* reaction Co(CH2CHCH2)(CO)3(g) + Si2H6(g) → CoSi2(s) + 1/2 C2H4(g) + C2H2(g) + 3 CO(g) + 7/2 H2(g): r²SCAN+rVV10//rev-vdW-DF2 (remark: this method missed its lab check, putting depositions too far uphill) ΔEel for the reaction 3.26 eV, free energy of reaction, ΔGr, at 200 °C and a partial pressure of 1 bar for each gas -0.83 eV, free energy of reaction, ΔGr, at 300 °C and a partial pressure of 1 bar for each gas -1.59 eV, free energy of reaction, ΔGr, at 400 °C and a partial pressure of 1 bar for each gas -2.34 eV
* few-layer MoS2 (5 layers, stacked AbA BaB AbA BaB AbA), stacking written from the bottom layer up, anion sites capitalized: rev-vdW-DF2 (remark: not checked against measurements) lattice constant set equal to that of the freestanding monolayer 3.163 Å, binding energy per pair of adjacent layers 22.77 meV/Å², potential step ΔV (upper minus lower vacuum) 0.0 mV, vertical electric polarisation P_2D (upwards taken as positive) 0.000 pC/m